Calculated properties

According to rVV10, trigonal Sn2SSe2Te in #156 has a volume of 28 Å³/atom. At the PET-OMAD-S (machine-learned potential) level, monoclinic Na2MgHfTe4 in #10 shows a volume of 28 Å³/atom. At the LDA level, rhombohedral Li2Pb2PSb in #160 shows a volume of 26 Å³/atom. At the MACE-MPA-0 (machine-learned potential) level, MnAlTe in F-43m (remark: not the ground state) shows a volume of 23 Å³/atom. According to PET-OMat-S (machine-learned potential), rhombohedral LiScSn2O6 in #146 (uniaxial [0001] strain of -1.2%) has a volume of 12 Å³/atom. According to HSE06, Pb3S2BrCl in Cm has a volume of 33 Å³/atom. At the PBEsol level, tetragonal gallium vanadate in #82 shows a volume of 20 Å³/atom. At the r2SCAN level, hexagonal Mg3HgO4 in #187 shows a volume of 13 Å³/atom.